amorphous indium gallium oxide with an atomic In:Ga ratio of 1:5, O atom (bonded to 3 Ga; 2.91 Å from the defect) at an O vacancy holding two H (charge +2; as one H on metal and a hydroxyl; the missing O was bonded to 3 Ga; nearest metals Ga at 1.9 Å, Ga at 1.9 Å, Ga at 3.1 Å, Ga at 3.8 Å and Ga at 3.9 Å) | HSE06 on r²SCAN geometries (remark: such values missed their lab check; a learned potential made the glass) | quadrupole coupling C_Q of ¹⁷O 7.43 MHz
amorphous In2O3, O atom (bonded to 4 In at 2.14 to 2.29 Å), defect-free, quenched sample 7 | r²SCAN with semicore states (remark: such values missed their lab check; a learned potential made the glass) | quadrupole coupling C_Q of ¹⁷O 2.82 MHz